Computed values

With DFT (r2SCAN), we obtain for Zr3InN (Cmcm, No. 63) a plasma energy of 3.55 eV, an rms band velocity at the Fermi level of 4.34 ×10⁵ m/s, an electrical resistivity times electron MFP of 17.7 ×10⁻¹⁶ Ω m², a minimum plasma frequency of 1.93 eV, a ħω_p (max) of 5.02 eV and a resistivity scaling figure of merit ρλ for the best axis of 9.34 ×10⁻¹⁶ Ω m².
With DFT (r2SCAN), we obtain for Mg2RhP (Amm2, No. 38) a cell volume per atom of 17 A^3/atom.
Calculations on Cs2LiTi3F12 (R-3m, No. 166) with r²SCAN+U yield a conduction-band effective mass of 23.00 m₀.
With r²SCAN shifted to the HSE06 gap, we obtain for Ba2PtZrO6 (Fm-3m, No. 225) an E_onset (direct absorption, α = 10/μm) of 4.52 eV, an α at 589 nm (direct transitions only) of 0.00 per μm and an ideal solar cell efficiency for a 0.5 μm thick absorber with direct absorption only of 0.7 %.
With DFT (r2SCAN), we obtain for Sc2NiIrAl4 (Amm2, No. 38) a C44 of 52.9 GPa, a C55 of 72.3 GPa and a C66 of 107 GPa.
Calculations on NaCdPS4 (I-4, No. 82) with hybrid DFT (HSE06) yield a computed E_gap of 4.0 eV.
With DFT (r2SCAN), we obtain for Sr2Ca2Ni3C5 (C2/m, No. 12) a DOS at the Fermi level of 0.19 per eV per atom.
With hybrid DFT (HSE06), we obtain for Ti3O5F (P-1, No. 2) a computed minimum direct band gap of 1.63 eV.
Calculations on InSnSb (P3m1, No. 156) with r²SCAN+rVV10 yield a mean atoms-in-molecules (AIM) charge on In of 0.32 e, a mean atoms-in-molecules (AIM) charge on Sn of 0.16 e and a mean atoms-in-molecules (AIM) charge on Sb of -0.49 e.
Calculations on Na2NbF6 (P42/mnm, No. 136) with DFT (r2SCAN) yield a m(Nb) of 0.47 μB.
In the lab, MnGeO3 (orthopyroxene (enstatite type), Pbca) shows a refractive index of 1.834 (single crystal, at 589 nm, greatest principal value) and a refractive index of 1.833 (single crystal, at 589 nm, middle principal value). With r²SCAN+U shifted to the HSE06 gap, we obtain for ilmenite-type MnGeO3 (R-3, No. 148) an ordinary refractive index at 589 nm of 1.97 and a n (E ∥ c, λ = 589 nm) of 1.95.
With DFT (r2SCAN), we obtain for Y3Au4Al2 (C2/m, No. 12) a σ_abs/V for a small spherical nanoparticle in water at λ = 400–700 nm of 26 μm²/μm³ and a σ_abs/V for a small spherical nanoparticle in water at λ = 700–1350 nm of 5.6 μm²/μm³.